DFT results

Ag2BaSbTe4 (I222)
functional: r2SCAN+rVV10
number of 4d electrons per silver atom in filled states: 9.9
band center ε_4d − EF of occupied Ag states: -4.34 eV
number of 5p electrons per barium atom in filled states: 6.0
band center ε_5p − EF of occupied Ba states: -13.79 eV
number of 5s electrons per antimony atom in filled states: 1.8
band center ε_5s − EF of occupied Sb states: -9.74 eV

TaLi6KO6 (R-3m)
functional: DFT (r2SCAN)
number of 3p electrons per potassium atom in filled states: 5.9
potassium 3p band centre (filled states only, valence band top at zero): -12.80 eV
number of 5d electrons per tantalum atom in filled states: 2.4
tantalum 5d band centre (filled states only, valence band top at zero): -3.25 eV
number of 2p electrons per oxygen atom in filled states: 5.2
oxygen 2p band centre (filled states only, valence band top at zero): -1.73 eV

Cs4PbMg3F12 (R-3m)
functional: DFT (r2SCAN)
number of 2p electrons per fluorine atom in filled states: 5.8
fluorine 2p band centre (filled states only, valence band top at zero): -2.19 eV

C16H17ClN2O3 (P-1)
functional: r2SCAN+rVV10
number of 2p electrons per carbon atom in filled states: 2.7
carbon 2p band centre (filled states only, valence band top at zero): -5.73 eV
number of 1s electrons per hydrogen atom in filled states: 0.6
hydrogen 1s band centre (filled states only, valence band top at zero): -6.54 eV
number of 2p electrons per oxygen atom in filled states: 4.6
oxygen 2p band centre (filled states only, valence band top at zero): -4.66 eV

Ga2NiY (Cmcm)
functional: DFT (r2SCAN)
number of 4d electrons per yttrium atom in filled states: 2.1
band center ε_4d − EF of occupied Y states: -2.44 eV
number of 3d electrons per nickel atom in filled states: 8.8
band center ε_3d − EF of occupied Ni states: -2.01 eV
number of 4s electrons per gallium atom in filled states: 1.1
band center ε_4s − EF of occupied Ga states: -6.66 eV

Mg5Y (P6/mmm)
functional: DFT (r2SCAN)
number of 4d electrons per yttrium atom in filled states: 2.5
band center ε_4d − EF of occupied Y states: -1.16 eV

Zn15Au2La2 (R-3m)
functional: DFT (r2SCAN)
number of 3d electrons per zinc atom in filled states: 10
band center ε_3d − EF of occupied Zn states: -7.58 eV

Zn2BO3Cl (R-3c)
functional: DFT (r2SCAN)
number of 3d electrons per zinc atom in filled states: 9.9
zinc 3d band centre (filled states only, valence band top at zero): -4.17 eV
number of 2p electrons per boron atom in filled states: 1.0
boron 2p band centre (filled states only, valence band top at zero): -4.40 eV
number of 2p electrons per oxygen atom in filled states: 5.2
oxygen 2p band centre (filled states only, valence band top at zero): -3.06 eV

SnNbHf (I4mm)
functional: DFT (r2SCAN)
number of 5p electrons per tin atom in filled states: 2.8
band center ε_5p − EF of occupied Sn states: -3.14 eV

Ba4SbTe2 (I41/amd)
functional: r2SCAN+rVV10
number of 5s electrons per tellurium atom in filled states: 1.9
band center ε_5s − EF of occupied Te states: -11.55 eV
number of 5p electrons per tellurium atom in filled states: 5.4
band center ε_5p − EF of occupied Te states: -3.34 eV

C8H16Cl2N2OPtS (P-1)
functional: r2SCAN+rVV10
number of 2p electrons per nitrogen atom in filled states: 3.5
nitrogen 2p band centre (filled states only, valence band top at zero): -5.19 eV
number of 1s electrons per hydrogen atom in filled states: 0.7
hydrogen 1s band centre (filled states only, valence band top at zero): -5.46 eV
number of 5d electrons per platinum atom in filled states: 8.5
platinum 5d band centre (filled states only, valence band top at zero): -2.38 eV

SnSc2N (R-3m)
functional: DFT (r2SCAN)
number of 2p electrons per nitrogen atom in filled states: 4.2
band center ε_2p − EF of occupied N states: -4.34 eV

AlRbCs2As2 (Ibam)
functional: r2SCAN+rVV10
number of 5p electrons per cesium atom in filled states: 5.9
cesium 5p band centre (filled states only, valence band top at zero): -9.81 eV
number of 4p electrons per rubidium atom in filled states: 6.0
rubidium 4p band centre (filled states only, valence band top at zero): -12.44 eV
number of 3p electrons per aluminum atom in filled states: 1.9
number of 4s electrons per arsenic atom in filled states: 1.6

GaIr2Mn2Ti2Si (P-4m2)
functional: DFT (r2SCAN)
number of 4s electrons per gallium atom in filled states: 1.2
band center ε_4s − EF of occupied Ga states: -8.19 eV
number of 4p electrons per gallium atom in filled states: 2.6
band center ε_4p − EF of occupied Ga states: -4.19 eV
number of 3p electrons per silicon atom in filled states: 3.0
band center ε_3p − EF of occupied Si states: -5.01 eV

InCo4Y4 (C2/m)
functional: DFT (r2SCAN)
number of 4d electrons per yttrium atom in filled states: 2.1
band center ε_4d − EF of occupied Y states: -1.85 eV
number of 3d electrons per cobalt atom in filled states: 7.9
band center ε_3d − EF of occupied Co states: -1.98 eV
number of 5s electrons per indium atom in filled states: 1.2
band center ε_5s − EF of occupied In states: -6.16 eV

Au5BaGe2 (Immm)
functional: DFT (r2SCAN)
number of 5p electrons per barium atom in filled states: 6.0
band center ε_5p − EF of occupied Ba states: -13.56 eV
number of 5d electrons per gold atom in filled states: 9.7
band center ε_5d − EF of occupied Au states: -4.50 eV
number of 4s electrons per germanium atom in filled states: 1.7
band center ε_4s − EF of occupied Ge states: -8.75 eV